Simulation summary

crystal  symmetry  case  method  remark  result
wurtzite gallium nitride  -  silver substituting for gallium (AgGa), net spin 1 μB at charge -1 and 0 μB at charge -2, in a metastable form at charge -1  HISS  such values missed their lab check  vertical PL energy, conduction band electron captured by the defect at q = -1 1.41 eV; vertical optical transition energy for electron ionization at q = -2 2.43 eV; vertical emission energy for radiative capture of a hole by the defect in charge state -2 1.63 eV; vertical hole photoionization energy of the defect in charge state -1 2.64 eV
gas-phase dissociative ionization e⁻ + Ru(C6H6)(cod) → Ru(C6H6) + cod⁺ + 2 e⁻  -  cod: 1,5-cyclooctadiene  ωB97M-V//ωB97X-D3(BJ)  not checked against measurements; the double hybrid and the other functionals disagree  thermochemical threshold at 0 K 12.02 eV
the gas-phase reaction [GaMe]2 → 2 GaMe  -  -  ωB97M(2)//PBE0-D3(BJ)  -  enthalpy of dissociation at 298 K 25.1 kJ mol⁻¹
hydroxylated (-111) surface of monoclinic HfO2 with 2.3 terminal OH/nm² and 2.3 bridging OH/nm²  -  band of the bend of OH bonded to two Hf (the highest in wavenumber of 5 such; one mode per cell) at the reacting site before the step O-H* + O-HfCl3* → (O)2HfCl2* + HCl (earlier: HfCl4 binds at O-H and loses Cl as HCl), 1.3 nm² cell  rev-vdW-DF2  such values missed their lab check in r2SCAN+rVV10  ν̃_harm 1081 cm⁻¹
clean Ru(0001) surface  -  surface Ru atom (bonded to 9 Ru, and to C and Ni of the adsorbate; 0.1 Å above the adsorbate-free surface's top heavy atom; one of 2 alike) beside the adsorbed product of the step Ni(CO)4 → Ni(CO)3* + CO*, coverage 0.99 per nm²  RPBE ΔSCF on r2SCAN+rVV10 geometries  its lab check passed, but had no case like this; the product may have lower forms  binding energy Eb of the ruthenium 3d5/2 level with respect to the Fermi energy after calibration to one experimental line 279.91 eV; Ru 3d5/2 chemical shift referenced to the substrate's own Ru 3d5/2 line -0.08 eV
gas-phase reaction SiH2(NHtBu)2 + NH3 → SiH(NH2)(NHtBu)2 + H2  -  -  PBE0-D3(BJ)  -  ΔH_rxn at 298 K -51.2 kJ mol⁻¹; reaction entropy at 298 K and 1 bar -37 J/(mol K)
cubic Al2Lu  Fd-3m  lutetium-site vacancy (VLu)  RPBE + defect scattering theory  not checked against measurements  dρ_0/dc (c → 0) 26.9 μΩ cm per at.%
decomposition of adsorbed HN(CH3)2 to adsorbed N(CH3)2 and adsorbed H on the silicon-terminated (10-11) face of hexagonal MoSi2  -  -  optB88-vdW//rev-vdW-DF2  the same calculation in rev-vdW-DF2 missed its lab check  activation barrier relative to the adsorbed reactant 0.90 eV; apparent activation barrier, referenced to the gas-phase reactant -0.38 eV
rhombohedral indium gallium zinc oxide (ZnInGaO4)  R3m  cerium substituting for gallium (CeGa)  r2SCAN with HSE06 band edges  a further charge may be stable; not checked against measurements  highest thermodynamically stable charge state 1 e; lower end of the stable charge-state range 0.00 e
CHNH_ad → CNH_ad + H_ad on δ-Ni2Si (100) (Ni-terminated, axes b < a < c)  -  -  RPBE//rev-vdW-DF2  not checked against measurements  energy of reaction with all species adsorbed separately 0.35 eV
Ga2O3 with an amorphous structure  -  Ga atom (bonded to 4 O; 2.64 Å from the defect) at interstitial H (charge -1; as a hydroxyl; nearest metals Ga at 2.5 Å, Ga at 2.6 Å, Ga at 2.6 Å, Ga at 2.7 Å and Ga at 3.0 Å)  LAK on r2SCAN geometries  such values missed their lab check; a learned potential made the glass; metals trap two of the electrons, and in HSE06 such forms are almost never as stable as charge +1  ⁷¹Ga QCC (C_Q) -14.8 MHz
ZnO (P63mc) with Sb on 2.08% of the Zn sites (8.8×10²⁰ cm⁻³)  -  periodic array of neutral dopants, at the undoped r2SCAN lattice, site symmetry 3m, no spin-orbit coupling  LAK on r2SCAN geometries  the same calculation in HSE06 missed its lab check; another form is close in energy, and other methods may prefer it  calculated doping-induced band gap change between the host-like band edges 0.288 eV
Ni(EtCp)2 adsorbed on Ni/Si-terminated NiSi(111)  -  -  detailed balance with unit sticking on r2SCAN+rVV10//rev-vdW-DF2  the same calculation in rev-vdW-DF2 missed its lab check on binding energies  log10(kd/s⁻¹) for desorption at 200 °C -0.4; log10(kd/s⁻¹) for desorption at 300 °C 3.2; log10(kd/s⁻¹) for desorption at 400 °C 5.8
the gas-phase reaction WCl2(NH2)4 → WCl(NH2)4 + Cl  -  -  a collision-limit estimate on CCSD(T)//PBE0-D3(BJ)  not checked against measurements  common logarithm of an upper bound on the high-pressure-limit rate constant in s⁻¹ at 200 °C -8.8; common logarithm of an upper bound on the high-pressure-limit rate constant in s⁻¹ at 300 °C -4.2; common logarithm of an upper bound on the high-pressure-limit rate constant in s⁻¹ at 400 °C -0.9
gas-phase reaction GeH3(vinyl) → GeH2 + C2H4  -  -  PBE0-D3(BJ)  not checked against measurements  ΔH‡_298K for a single step 223.3 kJ mol⁻¹; single-step entropy of the transition state relative to the reactants at 298 K and 1 bar 5 J/(mol K)
gas-phase ligand exchange between Ir(CH2CHCH2)(CO)3 and SiH2Cl2 to form IrCl(CO)3 and SiH2ClCH2CHCH2  -  -  PW6B95-D3(BJ)//ωB97X-D3(BJ)  not checked against measurements; part of the path wasn't followed, so the barrier may be higher  activation enthalpy ΔH‡ at 298 K for the singlet pathway from isolated reactants 96.0 kJ mol⁻¹